{"formula": "amorphous InGaZnO₄ quenched at 270 K/ps", "case": "In atom (neighbours O at 2.07, 2.08, 2.15 and 2.17 Å; nearest metal Zn at 2.91 Å; 4.4 Å from the defect) at an O vacancy (charge +1; the missing O was bonded to 2 In and 1 Ga; nearest metals In at 2.0 Å, In at 2.1 Å, Ga at 2.3 Å, Ga at 3.5 Å and In at 3.8 Å)", "xc": "LAK on r2SCAN geometries", "remark": "a learned potential made the glass; this form is never the stable one in HSE06", "spin-up minus spin-down s-electron count in the atomic PAW sphere [electrons]": 0.006, "on-site p spin magnetisation within the PAW radius [electrons]": 0.002, "l = 2 spin population in the atom's PAW augmentation sphere [electrons]": 0.000}